At the r²SCAN level, a (001)-oriented surface of tetragonal La2Rh2Sn (P4/mbm) shows an E_surf of 0.78 J/m2.

At the r2SCAN+rVV10 level, a (100)-oriented surface of orthorhombic BaSnSb2 (Pnma) shows an E_surf of 0.40 J/m2.